We ran GGA-PBE on CoCu2 (I4/mmm) (remark: doubtful: it includes the strain energy of another functional's geometry) and found that its E_form is 0.15 eV/atom.

We ran r2SCAN meta-GGA on Zn4SSeTe2 (Pm, No. 6) (remark: doubtful: it includes the strain energy of another functional's geometry) and found that its E_form is -0.69 eV/atom.

We ran GGA-PBE on Sr2TiNbO6 (P4/mmm, No. 123) and found that its E_form is -3.00 eV/atom.

We ran DFT-LDA on Sr2RuNbO6 (P4/mmm, No. 123) (remark: doubtful: it includes the strain energy of another functional's geometry) and found that its E_form is -2.77 eV/atom.